Calculated properties

Formula & Symmetry & System & Method & Result \\
\hline
orthorhombic Ta$_{3}$Mo$_{2}$Rh & #65 & - & HSE & theoretical band-gap energy 0.00 eV \\
orthorhombic Y$_{7}$Co$_{2}$Te$_{2}$ & #44 & sulfur replacing tellurium (8-fold site), 1/6 substitution & LDA & density of states N(E) averaged over approximately E$_{F}$ ± 0.4 eV 0.925 states/eV per atom \\
rhombohedral MnPdS$_{2}$(11$\bar{2}$0) & #166 & d$_{slab}$ = 6.2 Å & r²SCAN & surface energy per unit area 0.50 J m⁻² \\
orthorhombic Ga$_{2}$AlPAs$_{2}$(010) & #44 & d$_{slab}$ = 7.9 Å & r²SCAN & EA 4.06 eV \\